Computed values

Q: What does LDA give for ZrTiSe4 (P-4m2)?
A: The density is 5.880 g/cm³, the mean distance to the nearest neighbour is 2.593 Å, the lattice constant a is 4.462 Å, the lattice constant c is 6.455 Å and the mean distance from the Se site to its 2 nearest neighbours is 2.593 Å.

Task: estimate the r²SCAN result for Hf2ZrV2O10 (R3m).
Answer: density 7.880 g/cm³, mean distance to the nearest neighbour 2.087 Å, lattice constant a 3.503 Å, lattice constant c 42.25 Å and mean distance from the V site to its 8 nearest neighbours 2.082 Å

Task: estimate the PBEsol result for NiRu (Pmm2).
Answer: density 11.10 g/cm³, mean distance to the nearest neighbour 2.498 Å, lattice constant a 2.609 Å, lattice constant b 3.606 Å, lattice constant c 7.620 Å and mean distance from the Ru site to its 12 nearest neighbours 2.572 Å

Q: What does PBE give for Na2AgSn (P63/mmc)?
A: The density is 4.248 g/cm³, the mean distance to the nearest neighbour is 3.050 Å, the lattice constant a is 4.854 Å, the lattice constant c is 10.44 Å and the mean distance from the Ag site to its 3 nearest neighbours is 2.802 Å.

Q: What does PBE give for BaMgBi2Sb2 (Cm)?
A: The density is 6.671 g/cm³, the mean distance to the nearest neighbour is 3.111 Å, the lattice constant a is 10.66 Å, the lattice constant b is 4.290 Å, the lattice constant c is 9.702 Å and the β of the conventional cell is 112.5 °.

Q: What does PBE+D3(BJ) give for NbMo2HfS8 (P-6m2)?
A: The density is 5.364 g/cm³, the mean distance to the nearest neighbour is 2.452 Å, the lattice constant a is 3.275 Å, the lattice constant c is 24.00 Å and the mean distance from the Hf site to its 6 nearest neighbours is 2.495 Å.

Q: What does PBEsol give for InAlSe3 (C2/m)?
A: The density is 5.252 g/cm³, the mean distance to the nearest neighbour is 2.542 Å, the lattice constant a is 16.34 Å, the lattice constant b is 3.930 Å, the lattice constant c is 7.647 Å and the β of the conventional cell is 102.8 °.

Task: estimate the PBEsol result for BaHg2Si2Te7 (Pc).
Answer: density 6.218 g/cm³, mean distance to the nearest neighbour 2.649 Å, lattice constant a 8.080 Å, lattice constant b 7.059 Å, lattice constant c 16.02 Å and β of the conventional cell 119.6 °